Q: What does PET-MAD-S 1.6 (machine-learned potential) give for Al2 Mo1 W1 (space group P4mm) (remark: without LO-TO splitting)?
A: The highest zone-center phonon frequency is 346 cm⁻¹.

Task: estimate the r²SCAN+rVV10 result for O9 Pb3 Sc4 (space group R-3).
Answer: mean electron effective mass 0.41 electron masses

Q: What does DFT (r2SCAN) give for SiGe7O16 (space group P1)?
A: The highest zone-centre vibration of the computed cell is 1104 cm⁻¹ and the energy of mixing from SiO2 and GeO2 in the C2/c structure is 3.342 meV/atom.

Task: estimate the DFT (PBEsol) result for Ag1 In1 Mn2 Te4 (space group I-42m) (under biaxial strain of +0.75% in the (001) plane).
Answer: largest spin moment on one atom 4.103 μB, energy relative to the unstrained cell 0.401 meV/atom and mean in-plane stress, positive in tension 0.278 GPa